Sc2S3 [No. 167], +1.6% biaxial strain in the (11-20) plane
functional: DFT (PBEsol)
frequency of the lowest Γ-point optical mode (negative values denote imaginary frequencies): 108.8 cm^-1
average electronic part of the relative permittivity: 8.767
long-wavelength refractive index n∞ averaged over polarisation directions: 2.961

ordered W0.8Mo0.2C [No. 187]
functional: r2SCAN meta-GGA
average volume per atom: 10.4 Å³ per atom

CdHgSeTe [No. 6], -1.6% uniaxial strain along [001]
functional: MACE-MPA-0 (machine-learned potential)
frequency of the lowest Γ-point optical mode (negative values denote imaginary frequencies): 21.16 cm^-1

MgGeSb2O8 [No. 12]
functional: r2SCAN meta-GGA
static dielectric constant ε0: 11.9

CaMg2Se3 [Immm], on the lattice of CaMg2S3
functional: HSE06+BSE
589 nm refractive index with excitonic contributions included: 2.667

La4PAsBiSb [P2/m]
functional: DFT (PBEsol)
frequency of the lowest Γ-point optical mode (negative values denote imaginary frequencies): 61.94 cm^-1

SbI3Br2Cl6 [P-1], at 6 GPa
functional: DD-RSH-CAM
calculated energy gap: 2.20 eV

AgAl3As2Te2 [P-4m2], +1.6% biaxial strain in the (100) plane, other dimensions held
functional: DFT (PBEsol)
remark: doubtful
static dielectric constant ε0: 11.8

LaAu4Pd [No. 216]
functional: revTPSS
average volume per atom: 19.4 Å³ per atom

Rb4Br2IClF4 [No. 38]
functional: DFT (PBEsol)
static dielectric constant ε0: 8.6

NbTa2Mo [No. 216]
functional: PET-OMAD-S (machine-learned potential)
polycrystalline longitudinal elastic wave velocity vl: 4.175 km s⁻¹
polycrystalline shear wave velocity: 1.648 km s⁻¹
elastic-constant Debye temperature TD: 216.5 K

Cu2ZnSnSeTe3 [No. 8], +3% biaxial strain in the (001) plane, other dimensions held
functional: DFT (PBEsol)
frequency of the lowest Γ-point optical mode (negative values denote imaginary frequencies): 55.10 cm^-1

In3Sn2 [P-3m1]
functional: r2SCAN+SOC
DOS within ~0.2 eV of EF: 0.459 states/eV per atom

2H-SiC, +4.5% shear strain between [11-20] and [1-100]
functional: r2SCAN meta-GGA
frequency of the lowest Γ-point optical mode (negative values denote imaginary frequencies): 267.4 cm^-1
average electronic part of the relative permittivity: 6.609
long-wavelength refractive index n∞ averaged over polarisation directions: 2.571
experiment: unstrained SiC (2H, P63mc): electronic permittivity 6.84 (along c), refractive index 2.6686 (at 500 nm)

Ca2LaNbO6 [No. 12]
functional: HISS
calculated energy gap: 5.20 eV

Ru5Cu [No. 189]
functional: PET-MAD-S 1.6 (machine-learned potential)
frequency of the lowest Γ-point optical mode (negative values denote imaginary frequencies): 163.6 cm^-1

TiAl [No. 51]
functional: PBEsol+DMFT
largest local d moment surviving at long times in the paramagnet: 0.289 μB
largest instantaneous d-shell moment m_inst: 1.680 μB
quasi-particle mass in units of the bare band mass: 1.274

Sr3Be3Sb2AsH3 [R3]
functional: HISS+SOC
average volume per atom: 18.0 Å³ per atom

Ti2MoAl [P42/mmc]
functional: PET-OMAD-S (machine-learned potential)
frequency of the lowest Γ-point optical mode (negative values denote imaginary frequencies): 147.5 cm^-1

NaTaOCl4 [C2]
functional: MS-PBEl
remark: doubtful: it includes the strain energy of another functional's geometry
heat of formation: -1.72 eV atom⁻¹

Hg2Zn4TeSSe4 [C2]
functional: PET-MAD-S 1.6 (machine-learned potential)
average volume per atom: 25.2 Å³ per atom

Pb3CdS2Se2 [R3m], -4.5% uniaxial strain along [11-20], other dimensions held
functional: r2SCAN meta-GGA
calculated energy gap: 0.53 eV

fcc Ag, +1.5% biaxial strain in the (110) plane
functional: DFT (PBEsol)
DOS within ~0.2 eV of EF: 0.266 states/eV per atom
Fermi-surface average of vF: 14.10 10⁵ m/s
free-carrier plasma energy averaged over all directions: 9.147 eV
orientation-averaged ρλ product: 8.426 10⁻¹⁶ Ω m²
energy difference ΔE with respect to the unstrained lattice: 3.923 meV/atom
mean in-plane normal stress in the tension-positive convention: 2.633 GPa
experiment: unstrained Ag (Fm-3m): plasma energy 8.81 eV

GaAlAs2 [P3m1], +1.5% biaxial strain in the (0001) plane
functional: r2SCAN meta-GGA
calculated min. direct gap: 0.997 eV

AuIn2 [Fm-3m]
functional: RPA@r2SCAN
heat of formation: -0.24 eV atom⁻¹
experiment: formation enthalpy -0.26 eV/atom (298.15 K)

SiSe [No. 36]
functional: r2SCAN+rVV10
average volume per atom: 24.4 Å³ per atom

KNa2TlBrCl3 [No. 6], -3% biaxial strain in the (001) plane
functional: r2SCAN meta-GGA
calculated energy gap: 3.74 eV

Mg2Sc6N [No. 225]
functional: DFT (PBEsol)
average volume per atom: 20.6 Å³ per atom

Ir4Ga3Ge [No. 123]
functional: DFT-LDA
DOS within ~0.2 eV of EF: 0.311 states/eV per atom

TiIrHgAl [F-43m]
functional: rev-vdW-DF2
remark: doubtful: it includes the strain energy of another functional's geometry
heat of formation: -0.29 eV atom⁻¹

Sc2Ti2O7 [No. 12]
functional: DFT-LDA
average volume per atom: 12.6 Å³ per atom

CuIn [No. 194], +3% uniaxial strain along [1-100]
functional: r2SCAN+D3(BJ)
calculated energy gap: 0.00 eV